Crystal	Space group	Theory	Result	measured
rock-salt HfN	Fm-3m	r²SCAN	share of the positive part of the expansion at 300 K that modes with a negative Grüneisen parameter cancel, by r2SCAN 0.00 %; mean linear thermal expansion at 300 K in the full quasi-harmonic approximation by r2SCAN 7.1 10⁻⁶/K	linear thermal expansion coefficient 6.9 10⁻⁶/K (cubic B1, 273 to 1273 K)
Ti2SnC MAX phase	P63/mmc	r²SCAN	share of the positive part of the expansion at 300 K that modes with a negative Grüneisen parameter cancel, by r2SCAN 0.00 %; mean linear thermal expansion at 300 K in the full quasi-harmonic approximation by r2SCAN 8.5 10⁻⁶/K	linear thermal expansion coefficient 10 10⁻⁶/K (211 MAX phase, polycrystal, dilatometry)
MAX-phase GaTi2C	-	r²SCAN	share of the positive part of the expansion at 300 K that modes with a negative Grüneisen parameter cancel, by r2SCAN 0.00 %; mean linear thermal expansion at 300 K in the full quasi-harmonic approximation by r2SCAN 7.5 10⁻⁶/K	-
ZrO2	Pca21	r²SCAN	share of the positive part of the expansion at 300 K that modes with a negative Grüneisen parameter cancel, by r2SCAN 0.00 %; mean linear thermal expansion at 300 K in the full quasi-harmonic approximation by r2SCAN 7.4 10⁻⁶/K; highest thermal expansion in any direction at 300 K by r2SCAN 8.8 10⁻⁶/K; lowest thermal expansion in any direction at 300 K by r2SCAN 5.8 10⁻⁶/K; thermal expansion along the least expanding axis at 300 K by r2SCAN 5.8 10⁻⁶/K; spread of the thermal expansion among the three axes at 300 K by r2SCAN 3.02 10⁻⁶/K	ZrO2 (phase not stated): linear thermal expansion coefficient 10 10⁻⁶/K (293 to 1273 K)
wolframite-type ScNbO4	P2/c	r²SCAN	share of the positive part of the expansion at 300 K that modes with a negative Grüneisen parameter cancel, by r2SCAN 9 %; mean linear thermal expansion at 300 K in the full quasi-harmonic approximation by r2SCAN 4.2 10⁻⁶/K; thermal pressure coefficient from 300 to 1000 K by r2SCAN 2.87 MPa/K	-
Al4Y2Sr6O15	#5	r²SCAN	share of the positive part of the expansion at 300 K that modes with a negative Grüneisen parameter cancel, by r2SCAN 0.00 %; mean linear thermal expansion at 300 K in the full quasi-harmonic approximation by r2SCAN 10.8 10⁻⁶/K; mismatch between 5 × 10⁻⁶/K and the mean linear thermal expansion from 300 to 1000 K by r2SCAN 6.48 10⁻⁶/K	-
Ni16Co13	#217	r²SCAN	share of the positive part of the expansion at 300 K that modes with a negative Grüneisen parameter cancel, by r2SCAN 0.00 %; mean linear thermal expansion at 300 K in the full quasi-harmonic approximation by r2SCAN 12.1 10⁻⁶/K; thermal stress on silicon for each kelvin (from the expansion by r2SCAN) 2.44 MPa/K	-
Nb16Ba3O23	#65	r²SCAN	share of the positive part of the expansion at 300 K that modes with a negative Grüneisen parameter cancel, by r2SCAN 0.00 %; mean linear thermal expansion at 300 K in the full quasi-harmonic approximation by r2SCAN 7.0 10⁻⁶/K; thermal pressure coefficient from 300 to 1000 K by r2SCAN 4.39 MPa/K	-
NaV2O4	Pmmn	r²SCAN	share of the positive part of the expansion at 300 K that modes with a negative Grüneisen parameter cancel, by r2SCAN 4 %; mean linear thermal expansion at 300 K in the full quasi-harmonic approximation by r2SCAN 14.6 10⁻⁶/K; thermoelastic relaxation strength at 300 K by r2SCAN 12.52 parts per thousand	-
SnNb2C MAX phase	#194	r²SCAN	share of the positive part of the expansion at 300 K that modes with a negative Grüneisen parameter cancel, by r2SCAN 0.00 %; mean linear thermal expansion at 300 K in the full quasi-harmonic approximation by r2SCAN 7.9 10⁻⁶/K	linear thermal expansion coefficient 9.3 10⁻⁶/K (average over a and c axes, high-temperature diffraction)
Y2ZrN3	P-3m1	r²SCAN	share of the positive part of the expansion at 300 K that modes with a negative Grüneisen parameter cancel, by r2SCAN 0.00 %; mean linear thermal expansion at 300 K in the full quasi-harmonic approximation by r2SCAN 7.7 10⁻⁶/K; thermal pressure coefficient from 300 to 1000 K by r2SCAN 5.01 MPa/K	-
InTi4C2	#63	r²SCAN	share of the positive part of the expansion at 300 K that modes with a negative Grüneisen parameter cancel, by r2SCAN 0.00 %; mean linear thermal expansion at 300 K in the full quasi-harmonic approximation by r2SCAN 7.6 10⁻⁶/K	-
Gd2SrO4	#62	r²SCAN	share of the positive part of the expansion at 300 K that modes with a negative Grüneisen parameter cancel, by r2SCAN 0.00 %; mean linear thermal expansion at 300 K in the full quasi-harmonic approximation by r2SCAN 11.7 10⁻⁶/K	-
Sc2Si	#62	r²SCAN	share of the positive part of the expansion at 300 K that modes with a negative Grüneisen parameter cancel, by r2SCAN 0.00 %; mean linear thermal expansion at 300 K in the full quasi-harmonic approximation by r2SCAN 10.4 10⁻⁶/K; mismatch between 21 × 10⁻⁶/K and the mean linear thermal expansion at 300 K by r2SCAN 11.0 10⁻⁶/K	-
CuSb	#194	r²SCAN	share of the positive part of the expansion at 300 K that modes with a negative Grüneisen parameter cancel, by r2SCAN 0.00 %; mean linear thermal expansion at 300 K in the full quasi-harmonic approximation by r2SCAN 19.1 10⁻⁶/K	-
rock-salt ScN	Fm-3m	r²SCAN	share of the positive part of the expansion at 300 K that modes with a negative Grüneisen parameter cancel, by r2SCAN 0.00 %; mean linear thermal expansion at 300 K in the full quasi-harmonic approximation by r2SCAN 8.2 10⁻⁶/K; thermal pressure coefficient from 300 to 1000 K by r2SCAN 5.84 MPa/K	linear thermal expansion coefficient 8.1 10⁻⁶/K (Debye-Scherrer X-ray diffraction)